With r2SCAN+rVV10, we obtain for indium bismuth selenide (In2Bi2Se5) in P-3m1 a lattice parameter a of 4.167 Å, a c lattice constant of 16.29 Å, a density of 7.067 g/cm3 and a mean distance to the closest neighbouring atom of 2.881 Å.
Calculations on yttrium platinum germanide (YPt2Ge2) in P4/nmm (at 12 GPa) with PBEsol yield a lattice parameter a of 3.950 Å, a c lattice constant of 10.75 Å, a density of 12.37 g/cm3, a mean distance to the closest neighbouring atom of 2.532 Å, a shortest Y nearest-neighbour distance of 2.985 Å and a maximum distance from Y to its first-shell neighbors of 3.427 Å.